Simulation summary

the gas-phase dissociation Ga(EtCp)Me2⁻ → Ga(EtCp)Me + CH3⁻
functional: ωB97M-V//ωB97X-D3(BJ)
remark: not checked against measurements
ΔE_diss(0 K): 3.20 eV

polar orthorhombic (Pca21) ZrO2 with Gd on 12.5% of the cation sites and Nb on 12.5% of the cation sites, stress-free, one quasi-random Zr24Gd4Nb4O64 cell, uniform polarization reversal with the polar and spacer layers swapping roles
functional: DFT-LDA
remark: not checked against measurements
barrier height for polarization switching: 22.3 meV per formula unit
energy difference between the reversed and initial states at fixed dopant positions: -6.7 meV per formula unit
half of the polarisation reversal 2P_s along the c-axis: 55.2 μC/cm²

individual Mg atom on free-standing graphene with a pore-6 defect (six atoms of one ring removed), its 6 edge atoms each decorated with a single F, at the transition state for passing through
functional: r2SCAN+rVV10
remark: the spin state depends on the k-mesh
site-projected moment of Mg (Hirshfeld scheme): 0.75 μ_B
total spin moment M_tot: 1.45 μ_B

bare TiN(100) slab, reaction TiCl4 → TiCl3* + Cl* at a full inhibitor layer of acetylacetone (enol) (bound by Hacac → C5H7O2* + ½ H2; 3.4 per nm²), less one molecule per cell,, 1.78 nm² cell
functional: optB88-vdW//r2SCAN+rVV10
remark: not checked against measurements; from a constrained structure, not a true saddle; the top may be a constrained point on the way into the layer
ΔE‡ relative to the separated reactants: -0.84 eV
ETS(inhibited) − ETS(uninhibited), each at its best site: 1.97 eV

isolated neutral Mo–Au diatomic system, lowest electronic state found, spin-unrestricted
functional: scalar-relativistic r2SCAN
S² expectation value at an internuclear distance of 0.8 Å: 8.76
S² expectation value at an internuclear distance of 0.9 Å: 8.76
S² expectation value at an internuclear distance of 1 Å: 8.76
S² expectation value at an internuclear distance of 1.1 Å: 3.77
S² expectation value at an internuclear distance of 1.2 Å: 3.76
S² expectation value at an internuclear distance of 1.3 Å: 3.76

polar orthorhombic (Pca21) Hf0.5Zr0.5O2 with Ce on 6.25% of the cation sites, (001) film at -2% biaxial strain, one quasi-random Hf15Zr15Ce2O64 cell, uniform polarization reversal through the tetragonal structure
functional: r2SCAN+rVV10
mean anion shift relative to the cation sublattice: 0.585 Å
path-averaged dynamical charge of the anion: -2.03 e

the (314) twin boundary in C11b WSi2
functional: r²SCAN
largest interstitial void radius, measured to the nearest nucleus: 2.12 Å

individual Bi atom on free-standing graphene with a pore-6 defect (six atoms of one ring removed), its 6 edge atoms each decorated with a single F
functional: rev-vdW-DF2 on r2SCAN+rVV10 geometries
remark: the same calculation in r2SCAN+rVV10 missed its lab check; a lower state that displaces an atom of the sheet isn't counted; a site away from the opening is lower
E_sheet + E_free atom − E_sheet+atom at the most stable site: 0.12 eV
energy of the most strongly bound site measured from the adatom state on the pristine sheet: 0.06 eV

C [Fd-3m], Al on C's site, charge -1, no free-carrier scattering, 1e20 defects/cm³
functional: HSE06 (partly with r2SCAN force constants) + T-matrix and Boltzmann transport
remark: the same calculation in r2SCAN missed its lab check on dopants that give free carriers
κL reduction at 300 K: 67 %
1/κ_defective − 1/κ_pristine at 300 K: 0.77 m K/kW

SiH4 adsorbed on the hydroxylated (010) surface of β-Ga2O3 bearing 5.8 terminal OH/nm² and 5.8 bridging OH/nm², coverage 0.73 per nm², intact
functional: ωB97M-V//r2SCAN+rVV10
remark: not checked against measurements
adsorption energy (negative if bound): -0.37 eV

monoclinic hafnia [P21/c], N_O defect, on the O site with 3 Hf neighbours at a mean 2.08 Å, net spin 1 μB at charge +6 and 0 μB at charge +5, in a metastable form at charge +5
functional: HSE
remark: it has rearranged away from the named sites; an unsure charge correction; the host itself traps this carrier about as well
(+6/+5) transition level above the valence band: 0.40 eV
(+6/+5) transition level below the conduction band: 5.32 eV

CH3C(CH3)N adsorbate on W(110)
functional: rev-vdW-DF2
minimum adsorbate–surface C–W distance: 2.28 Å
minimum adsorbate–surface N–W distance: 2.07 Å
longest C-C bond length in the adsorbate: 1.52 Å
C–N bond distance in the adsorbate: 1.41 Å